First-principles data

Au2Zr5HfN2 (space group #139) / r2SCAN meta-GGA / average DOS within approximately ±0.4 eV of the Fermi level 0.607 states/eV per atom / arithmetic mean of the Voigt and Reuss shear moduli 83.71 GPa / VRH Young's modulus 216.1 GPa / Poisson's ratio (Hill) 0.290 / longitudinal wave speed cL in a polycrystal 5.312 km s⁻¹ / transverse wave speed cT in a polycrystalline solid 2.886 km s⁻¹
IrZr6Sb2 (space group #157), neutral Zr-site vacancy (V_Zr) (13-fold site), 27-atom cell / r2SCAN meta-GGA / average DOS within approximately ±0.4 eV of the Fermi level 0.853 states/eV per atom